Computed values

Sc$_2$GaLaO$_6$ (R3), neutral H at an interstitial site, 40-atom simulation cell, with respect to the elemental phases | DFT (r2SCAN) (remark: doubtful: it includes the strain energy of another functional's geometry) | formation energy: 2.7 eV
ZrSnSe4 (C2/m), sheet, 4 layers | vdW-DF-cx | calculated band-gap energy: 0.0 eV
PtSn$_2$S$_3$Se$_3$ (Cm) | r2SCAN+rVV10 | atomic volume: 23 Å³ per atom
ZrHfC$_2$ (R-3m), O substituting for C, substituted fraction x = 1/14 | DFT (PBEsol) (remark: doubtful) | ΔE$_{sub}$: -4.4 eV
In2GaP3 (P3m1), (11-20) surface, 6.1 Å film | DFT (PBEsol) | electron affinity (EA): 4.8 eV
InAl$_3$N$_4$ (Pm-3m) | r2SCAN+D3(BJ) | atomic volume: 9 Å³ per atom
HfTiO4 (I41/a) | PW91 | atomic volume: 11 Å³ per atom
AuYGe (P6$_3$mc), (11-20) surface plane, 6.7 Å slab | DFT (PBE) | γ$_{surf}$: 1.2 J m-2
TiMo2Si6 (C222), (001) surface, 19.4 Å film | DFT (PBEsol) | γ$_{surf}$: 2.3 J m-2
Mg3CdZn4O8 (R-3m) | SevenNet-l3i5 (machine-learned potential) | elastic stiffness constant C$_{44}$: 48.53 GPa | highest Γ-point phonon frequency of the simulation cell: 559.3 1/cm | enthalpy of mixing ΔH$_{mix}$ from the R-3m end members MgZnO$_2$ and CdZnO$_2$: 34.23 meV/atom | Poisson's ratio from the Hill-averaged bulk and shear moduli: 0.345 | longitudinal sound velocity v$_l$ (polycrystalline): 6.397 km/s | polycrystalline shear wave velocity: 3.110 km/s
HfTaSe$_4$ (P2/m), 2D form, 1-layer-thick film | DFT (LDA) | work function φ: 5.1 eV
CsErSe4 (P4/nbm, no. 125) | DFT (PBEsol) (remark: not the ground state) | density of states N(E) averaged over approximately E$_F$ ± 0.4 eV: 0.892 states/eV per atom | spin polarisation in the vicinity of the Fermi level: -79.54 % | maximum local spin moment: 2.640 Bohr magnetons